B1 PbS, input structure: Pmmn, No. 59 by PET-OMat-S (machine-learned potential) -> energy relative to the rocksalt structure 0.31 meV/atom
wurtzite LiI by DFT (PBEsol) -> energy relative to the rocksalt structure 9.80 meV/atom
zinc-blende MgSe (F-43m) by revTPSS -> energy relative to the rocksalt structure 53.52 meV/atom